Simulation summary

We ran r2SCAN meta-GGA on 193Ir Mössbauer spectroscopy of IrRh3V4 in Pmc21 and found that its QS(Ir) is -0.54 mm/s, its electric field gradient V_zz at Ir is -3.21 ×10²¹ V/m² and its EFG asymmetry parameter η at the Ir site is 0.72.
We ran GW (G₀W₀@r²SCAN) on double perovskite MoZnSr2O6 in I4/m and found that its theoretical E_g^dir is 3.97 eV, its Z factor at the valence band edge is 0.74, its QP renormalization factor Z_CBM is 0.77 and its theoretical SOC-corrected minimum direct gap is 3.97 eV.
When the 197Au Mössbauer spectrum of BaSr4Au2O8 in I4/mmm is calculated with r2SCAN meta-GGA, the QS(Au) is 1.90 mm/s, the electric field gradient V_zz at Au is 17.9 ×10²¹ V/m² and the EFG asymmetry parameter η at the Au site is 0.00.
We ran r²SCAN+rVV10 with HSE06 band edges on a WSSe/PbI2 heterobilayer and found that its conduction band offset of WSSe with respect to PbI2 is 1.007 eV.
We ran r²SCAN with HSE06 band edges on Mo on V's site in BiZn2VO6 in P-1 and found that its unpaired-spin count for q = -1 is 2.
When AlFe4V3 in Pmmm is calculated with r2SCAN meta-GGA, the second-order elastic constant C12 is 42.9 GPa, the second-order elastic constant C13 is 40.4 GPa and the second-order elastic constant C23 is 28.8 GPa.
When interstitial H in HfV2O7 in Pa-3 is calculated with DD-RSH-CAM, the (0/+) level relative to the valence band maximum is 3.36 eV and the (0/+) level's depth below the conduction band minimum is 2.72 eV.
We ran r²SCAN + SOC on In2Ir2Co2MnTi in P-4m2 and found that its orbital moment per Co atom (M ∥ a) is 0.028 μB and its orbital moment per Ir atom (M ∥ a) is -0.015 μB.